First-principles data

Q: What does BEEF-vdW on rev-vdW-DF2 geometries give for an ordered monolayer of the alkyne C12H5F17 (C-H* + R-C≡CH → C-CH=CHR*, R = 1H,1H,2H,2H-perfluorodecyl) on H-passivated diamond(111) surface, with every outermost C atom capped by one H (coverage 2.61 molecules nm⁻², 1 per surface cell) (remark: this kind of calculation missed its lab check; such changes were mostly too negative)?
A: The coating-induced vacuum level shift without band bending is 0.20 eV.

Task: estimate the BEEF-vdW on rev-vdW-DF2 geometries result for an ordered monolayer of the phosphonic acid C4H11O3P (R-PO(OH)2 → RPO3* + H2, R = butyl) on clean silver (111) surface (coverage 3.47 molecules nm⁻², 1 per surface cell) (remark: this kind of calculation missed its lab check; such changes were mostly too negative).
Answer: work-function modification Δϕ due to the coating 0.37 eV